intermetallic RaAgAu [P-6m2]
functional: linear response in PBEsol
dimensionless e-ph coupling constant: 0.22

intermetallic LiCaAl4 [R-3m]
functional: linear response in PBEsol
dimensionless e-ph coupling constant: 0.53

Laves phase Ir3Mg2Si
functional: linear response in PBEsol
dimensionless e-ph coupling constant: 1.26

lithium palladium arsenide Li2PdAs [F-43m]
functional: linear response in r²SCAN
dimensionless e-ph coupling constant: 0.77